Simulation summary

compound	symmetry	system	functional	remark	result
Ta5N6	P63/mcm	r2SCAN structure	r²SCAN + SOC + Boltzmann transport with a constant mean free path	the same calculation in r2SCAN missed its lab check; a component's sign depends on the scattering that is assumed	ordinary weak-field Hall coefficient at 295 K (negative if electron-like) (field along a) -6.76 ×10⁻¹⁰ m³/C; ordinary weak-field Hall coefficient at 295 K (negative if electron-like) (field along c) -0.040 ×10⁻¹⁰ m³/C; ordinary weak-field Hall coefficient at 295 K (negative if electron-like) (averaged over directions) -4.52 ×10⁻¹⁰ m³/C
monoclinic NbTe2	C2/m, No. 12	r²SCAN geometry, b < c < a setting	r²SCAN + SOC + Boltzmann transport with a constant mean free path	the same calculation in r2SCAN missed its lab check; without dispersion, so weakly bound layers or chains may lie too far apart; so anisotropic that a polycrystal's value can lie far from the mean	ordinary weak-field Hall coefficient at 295 K (negative if electron-like) (averaged over directions) 5.26 ×10⁻¹⁰ m³/C
SrCu	P63/mmc, No. 194	r2SCAN-relaxed structure	r²SCAN + SOC + Boltzmann transport with a constant relaxation time	the same calculation in r2SCAN missed its lab check on Hall coefficients for a constant mean free path; without dispersion, so weakly bound layers or chains may lie too far apart	ordinary weak-field Hall coefficient at 295 K (negative if electron-like) (field along a) -3.51 ×10⁻¹⁰ m³/C; ordinary weak-field Hall coefficient at 295 K (negative if electron-like) (field along c) 3.73 ×10⁻¹⁰ m³/C; ordinary weak-field Hall coefficient at 295 K (negative if electron-like) (averaged over directions) -1.09 ×10⁻¹⁰ m³/C
Ni2TiIn	Fm-3m	r2SCAN structure	HSE06 + Boltzmann transport with a constant mean free path	the same calculation in r2SCAN missed its lab check; the lattice has imaginary phonons at 295 K in one or more functionals; the mean Hall coefficient's sign depends on the scattering that is assumed	ordinary weak-field Hall coefficient at 295 K (negative if electron-like) 0.025 ×10⁻¹⁰ m³/C
Ta3Ru5B2	P4/mbm	r2SCAN structure	LAK + Boltzmann transport with a constant relaxation time	the same calculation in r2SCAN missed its lab check on Hall coefficients for a constant mean free path; so anisotropic that a polycrystal's value can lie far from the mean	ordinary weak-field Hall coefficient at 295 K (negative if electron-like) (field along a) -8.51 ×10⁻¹⁰ m³/C; ordinary weak-field Hall coefficient at 295 K (negative if electron-like) (field along c) 25.5 ×10⁻¹⁰ m³/C; ordinary weak-field Hall coefficient at 295 K (negative if electron-like) (averaged over directions) 2.83 ×10⁻¹⁰ m³/C
Ca5Au3	I4/mcm	r2SCAN structure	LAK + Boltzmann transport with a constant mean free path	the same calculation in r2SCAN missed its lab check; a component's sign depends on the scattering that is assumed	ordinary weak-field Hall coefficient at 295 K (negative if electron-like) (field along a) -8.58 ×10⁻¹⁰ m³/C; ordinary weak-field Hall coefficient at 295 K (negative if electron-like) (field along c) 0.716 ×10⁻¹⁰ m³/C; ordinary weak-field Hall coefficient at 295 K (negative if electron-like) (averaged over directions) -5.48 ×10⁻¹⁰ m³/C
Sn4P3	R-3m, No. 166	r2SCAN-relaxed structure	PBEsol + Boltzmann transport with a constant relaxation time	the same calculation in r2SCAN missed its lab check on Hall coefficients for a constant mean free path; the mean Hall coefficient's sign depends on the scattering that is assumed	ordinary weak-field Hall coefficient at 295 K (negative if electron-like) (field along a) -2.13 ×10⁻¹⁰ m³/C; ordinary weak-field Hall coefficient at 295 K (negative if electron-like) (field along c) -3.50 ×10⁻¹⁰ m³/C; ordinary weak-field Hall coefficient at 295 K (negative if electron-like) (averaged over directions) -2.58 ×10⁻¹⁰ m³/C
Ir2P	Fm-3m, No. 225	r2SCAN-relaxed structure	PBEsol + Boltzmann transport with a constant mean free path	the same calculation in r2SCAN missed its lab check; the lattice has imaginary phonons at 295 K in one or more functionals	ordinary weak-field Hall coefficient at 295 K (negative if electron-like) 2.28 ×10⁻¹⁰ m³/C
LuRu2Si2	I4/mmm, No. 139	r2SCAN-relaxed structure	r²SCAN + SOC + Boltzmann transport with a constant mean free path	the same calculation in r2SCAN missed its lab check	ordinary weak-field Hall coefficient at 295 K (negative if electron-like) (field along a) 1.86 ×10⁻¹⁰ m³/C; ordinary weak-field Hall coefficient at 295 K (negative if electron-like) (field along c) 0.983 ×10⁻¹⁰ m³/C; ordinary weak-field Hall coefficient at 295 K (negative if electron-like) (averaged over directions) 1.57 ×10⁻¹⁰ m³/C
YNiGe	Pnma	r2SCAN structure, axes b < a < c	PBEsol + Boltzmann transport with a constant relaxation time	the same calculation in r2SCAN missed its lab check on Hall coefficients for a constant mean free path	ordinary weak-field Hall coefficient at 295 K (negative if electron-like) (field along a) 6.29 ×10⁻¹⁰ m³/C; ordinary weak-field Hall coefficient at 295 K (negative if electron-like) (field along b) 0.418 ×10⁻¹⁰ m³/C; ordinary weak-field Hall coefficient at 295 K (negative if electron-like) (field along c) 3.32 ×10⁻¹⁰ m³/C; ordinary weak-field Hall coefficient at 295 K (negative if electron-like) (averaged over directions) 3.34 ×10⁻¹⁰ m³/C
LuPtGa	Pnma	r2SCAN structure, axes b < a < c	r²SCAN + Boltzmann transport with a constant mean free path	this method missed its lab check; a component's sign depends on the scattering that is assumed; the bands' parts of the mean Hall coefficient nearly cancel, so unequal scattering could change even its sign; so anisotropic that a polycrystal's value can lie far from the mean	ordinary weak-field Hall coefficient at 295 K (negative if electron-like) (field along a) 2.65 ×10⁻¹⁰ m³/C; ordinary weak-field Hall coefficient at 295 K (negative if electron-like) (field along b) -0.075 ×10⁻¹⁰ m³/C; ordinary weak-field Hall coefficient at 295 K (negative if electron-like) (field along c) -0.757 ×10⁻¹⁰ m³/C; ordinary weak-field Hall coefficient at 295 K (negative if electron-like) (averaged over directions) 0.607 ×10⁻¹⁰ m³/C
ScPd	Pm-3m, No. 221	r2SCAN-relaxed structure	HSE06 + Boltzmann transport with a constant relaxation time	the same calculation in r2SCAN missed its lab check on Hall coefficients for a constant mean free path	ordinary weak-field Hall coefficient at 295 K (negative if electron-like) -0.329 ×10⁻¹⁰ m³/C
ScIr3Si7	R-3c, No. 167	r2SCAN-relaxed structure	r²SCAN + SOC + Boltzmann transport with a constant mean free path	the same calculation in r2SCAN missed its lab check; its Fermi surface is small, so slight doping could change this greatly; the mean Hall coefficient's sign depends on the scattering that is assumed	ordinary weak-field Hall coefficient at 295 K (negative if electron-like) (field along a) -45.6 ×10⁻¹⁰ m³/C; ordinary weak-field Hall coefficient at 295 K (negative if electron-like) (field along c) -223 ×10⁻¹⁰ m³/C; ordinary weak-field Hall coefficient at 295 K (negative if electron-like) (averaged over directions) -105 ×10⁻¹⁰ m³/C
HfNi2Si2	I4/mmm, No. 139	r2SCAN-relaxed structure	PBEsol + Boltzmann transport with a constant mean free path	the same calculation in r2SCAN missed its lab check	ordinary weak-field Hall coefficient at 295 K (negative if electron-like) (field along a) 1.03 ×10⁻¹⁰ m³/C; ordinary weak-field Hall coefficient at 295 K (negative if electron-like) (field along c) 0.156 ×10⁻¹⁰ m³/C; ordinary weak-field Hall coefficient at 295 K (negative if electron-like) (averaged over directions) 0.741 ×10⁻¹⁰ m³/C
LaRh3Si2	P6/mmm, No. 191	r2SCAN-relaxed structure	r²SCAN + SOC + Boltzmann transport with a constant mean free path	the same calculation in r2SCAN missed its lab check; so anisotropic that a polycrystal's value can lie far from the mean	ordinary weak-field Hall coefficient at 295 K (negative if electron-like) (field along a) 3.31 ×10⁻¹⁰ m³/C; ordinary weak-field Hall coefficient at 295 K (negative if electron-like) (field along c) -11.3 ×10⁻¹⁰ m³/C; ordinary weak-field Hall coefficient at 295 K (negative if electron-like) (averaged over directions) -1.56 ×10⁻¹⁰ m³/C
YCuAl	P-62m, No. 189	r2SCAN-relaxed structure	r²SCAN + SOC + Boltzmann transport with a constant mean free path	the same calculation in r2SCAN missed its lab check	ordinary weak-field Hall coefficient at 295 K (negative if electron-like) (field along a) 1.35 ×10⁻¹⁰ m³/C; ordinary weak-field Hall coefficient at 295 K (negative if electron-like) (field along c) 0.798 ×10⁻¹⁰ m³/C; ordinary weak-field Hall coefficient at 295 K (negative if electron-like) (averaged over directions) 1.16 ×10⁻¹⁰ m³/C
D022 Al3Ta	I4/mmm, No. 139	r2SCAN-relaxed structure	HSE06 + Boltzmann transport with a constant mean free path	the same calculation in r2SCAN missed its lab check; the mean Hall coefficient's sign depends on the scattering that is assumed	ordinary weak-field Hall coefficient at 295 K (negative if electron-like) (field along a) -6.65 ×10⁻¹⁰ m³/C; ordinary weak-field Hall coefficient at 295 K (negative if electron-like) (field along c) 57.7 ×10⁻¹⁰ m³/C; ordinary weak-field Hall coefficient at 295 K (negative if electron-like) (averaged over directions) 14.8 ×10⁻¹⁰ m³/C
BaPd2Sb2	I4/mmm, No. 139	r2SCAN-relaxed structure	HSE06 + Boltzmann transport with a constant relaxation time	the same calculation in r2SCAN missed its lab check on Hall coefficients for a constant mean free path; without dispersion, so weakly bound layers or chains may lie too far apart	ordinary weak-field Hall coefficient at 295 K (negative if electron-like) (field along a) 2.44 ×10⁻¹⁰ m³/C; ordinary weak-field Hall coefficient at 295 K (negative if electron-like) (field along c) -0.605 ×10⁻¹⁰ m³/C; ordinary weak-field Hall coefficient at 295 K (negative if electron-like) (averaged over directions) 1.43 ×10⁻¹⁰ m³/C
B2 LuMg	Pm-3m	r2SCAN structure	PBEsol + Boltzmann transport with a constant relaxation time	the same calculation in r2SCAN missed its lab check on Hall coefficients for a constant mean free path; the mean Hall coefficient's sign depends on the scattering that is assumed	ordinary weak-field Hall coefficient at 295 K (negative if electron-like) -0.880 ×10⁻¹⁰ m³/C
LaPd3S4	Pm-3n, No. 223	r2SCAN-relaxed structure	r²SCAN + Boltzmann transport with a constant relaxation time	this method missed its lab check on Hall coefficients for a constant mean free path; the mean Hall coefficient's sign depends on the scattering that is assumed	ordinary weak-field Hall coefficient at 295 K (negative if electron-like) -6.74 ×10⁻¹⁰ m³/C
ReCoB	Pnma, No. 62	after r2SCAN structural relaxation, unit cell with b < a < c	HSE06 + Boltzmann transport with a constant relaxation time	the same calculation in r2SCAN missed its lab check on Hall coefficients for a constant mean free path; a component's sign depends on the scattering that is assumed; so anisotropic that a polycrystal's value can lie far from the mean	ordinary weak-field Hall coefficient at 295 K (negative if electron-like) (field along a) -0.334 ×10⁻¹⁰ m³/C; ordinary weak-field Hall coefficient at 295 K (negative if electron-like) (field along b) -1.97 ×10⁻¹⁰ m³/C; ordinary weak-field Hall coefficient at 295 K (negative if electron-like) (field along c) 4.71 ×10⁻¹⁰ m³/C; ordinary weak-field Hall coefficient at 295 K (negative if electron-like) (averaged over directions) 0.803 ×10⁻¹⁰ m³/C
HfGe2	Cmcm	r2SCAN structure, axes c < a < b	HSE06 + Boltzmann transport with a constant relaxation time	the same calculation in r2SCAN missed its lab check on Hall coefficients for a constant mean free path; so anisotropic that a polycrystal's value can lie far from the mean	ordinary weak-field Hall coefficient at 295 K (negative if electron-like) (field along a) -25.6 ×10⁻¹⁰ m³/C; ordinary weak-field Hall coefficient at 295 K (negative if electron-like) (field along b) -4.52 ×10⁻¹⁰ m³/C; ordinary weak-field Hall coefficient at 295 K (negative if electron-like) (field along c) -29.1 ×10⁻¹⁰ m³/C; ordinary weak-field Hall coefficient at 295 K (negative if electron-like) (averaged over directions) -19.7 ×10⁻¹⁰ m³/C
Mg2Rh	I4/mmm, No. 139	r2SCAN-relaxed structure	r²SCAN + Boltzmann transport with a constant relaxation time	this method missed its lab check on Hall coefficients for a constant mean free path	ordinary weak-field Hall coefficient at 295 K (negative if electron-like) (field along a) 0.012 ×10⁻¹⁰ m³/C; ordinary weak-field Hall coefficient at 295 K (negative if electron-like) (field along c) 1.88 ×10⁻¹⁰ m³/C; ordinary weak-field Hall coefficient at 295 K (negative if electron-like) (averaged over directions) 0.634 ×10⁻¹⁰ m³/C
Li2CdPb	F-43m, No. 216	r2SCAN-relaxed structure	LAK + Boltzmann transport with a constant relaxation time	the same calculation in r2SCAN missed its lab check on Hall coefficients for a constant mean free path; the lattice has imaginary phonons at 295 K in one or more functionals	ordinary weak-field Hall coefficient at 295 K (negative if electron-like) 6.57 ×10⁻¹⁰ m³/C